| crystal | space group | functional | HV (empirical estimate) [GPa] | longitudinal sound velocity vl (polycrystalline) [km s⁻¹] | aggregate shear-wave velocity VS [km s⁻¹] | Debye temperature from elastic constants [K] | experiment |
|---|---|---|---|---|---|---|---|
| zinc-blende AlP | F-43m, No. 216 | PET-OMAD-S (machine-learned potential) | 6.489 | 7.721 | 4.275 | 518.4 | Knoop hardness 500 kgf/mm², or 4.9 GPa (zincblende, 300 K), Debye temperature 687 K (300 K) |
| Al4SbAs3 | P-43m | DFT (PBEsol) | 5.426 | 5.444 | 3.051 | 348.4 | - |
| gallium antimonide GaSb | - | DFT (PBEsol) | 4.684 | 4.080 | 2.357 | 255.1 | Knoop hardness 450 kgf/mm² (25 g load, orientation-dependent), longitudinal speed of sound 4.26 km/s (298 K), transverse speed of sound 2.52 km/s, Debye temperature 266 K (referred to 0 K) |
| B4PN3 | Cm | GFN1-xTB (tight binding) | 35.35 | 13.58 | 8.488 | 1427 | - |